Simulation summary

Formula, Space group, System, Functional, Polar-phonon scattering rate 1/τ_POP (minimum over carrier types) [per ps]
Pb₂Se₅, "C2, monoclinic", "level: amset-hse06, length: 12, thickness: 3, oxide: 0.7, gates: 2, supply: 0.6, off: -8", HSE06, 79.7